{"formula": "complexation reaction [VO(O2)(OH)(H2O)2] + H2O2 ⇌ [VO(HO2)(O2)(H2O)2] + H2O in aqueous medium", "case": "ligand, in any protonation state: peroxide", "xc": "r2SCAN-D4/SMD//B3LYP-D4 with 12 explicit outer waters", "remark": "not checked against measurements, and ωB97M-V/SMD's mean absolute error on binding constants is 1.8 log units; a species may have a lower form", "decadic logarithm of Keq at 25 °C": 5.7}
{"formula": "[SnCl(OH)5]²⁻ + H⁺ + Cl⁻ ⇌ [SnCl2(OH)4]²⁻ + H2O in water", "xc": "ωB97M-V/SMD//B3LYP-D4 with no outer waters and a literature proton hydration energy", "remark": "not checked against measurements, and ωB97M-V/SMD's mean absolute error on binding constants is 8.1 log units", "decadic logarithm of Keq at 25 °C": 12.0, "standard-state reaction Gibbs free energy (25 °C) [kJ mol⁻¹]": -68.4}